DFT results

Within r2SCAN, the ordered Hf$_{0.5}$Ti$_{0.5}$Mn$_2$(20-25) surface (space group R3m) is found to have a surface energy σ of 2.27 J m-2.
Within r2SCAN, the BaCa$_2$MnPHF$_4$(102) surface (space group P4/nmm) is found to have a surface energy σ of 0.68 J m-2.
The (310) surface of Mn2SiN3 (space group Cmc21) was studied in r2SCAN, where its surface energy σ equals 1.76 J m-2.
the CsEuMgF$_6$(101) surface (space group Imma) was studied in r2SCAN+rVV10, where its surface energy σ equals 0.48 J m-2.
The (100) surface of ReIr (space group Pmma) was studied in r2SCAN, where its surface energy σ equals 3.07 J m-2.
Within r2SCAN+rVV10, the (10-11) surface of ScVTe2 (space group P-3m1) is found to have a surface energy σ of 0.62 J m-2.
the chalcopyrite copper gallium diselenide(101) surface was studied in r2SCAN+rVV10, where its surface energy σ equals 0.62 J m-2.
Within r2SCAN+rVV10, the Mg$_2$ZrSe$_4$(010) surface (space group Cmmm) is found to have a surface energy σ of 0.51 J m-2.
the LiFeCr$_4$S$_8$(01-1) surface (space group P-1) was studied in r2SCAN (remark: may be polar), where its surface energy σ equals 0.61 J m-2.
The (001) surface of SnGeS3 (space group Pnma) was studied in r2SCAN+rVV10, where its surface energy σ equals 0.18 J m-2.
Within r2SCAN+rVV10, the LiGeTe$_2$(001) surface (space group P2/m) is found to have a surface energy σ of 0.27 J m-2.
Within r2SCAN+rVV10, the NbMn$_2$(001) surface (space group I4/mmm) is found to have a surface energy σ of 2.43 J m-2.